DFT results

## Al–(Me-amd) bond cleavage in Al(Me-amd)I2* on Al-terminated Ni₂Al₃(10-11), giving AlI₂* + Me-amd*, Me-amd: N,N'-dimethylacetamidinate
optB88-vdW//rev-vdW-DF2 results
remark: this method puts whole depositions too far uphill; an adsorbate has partly split
reaction energy (each species adsorbed separately): -0.08 eV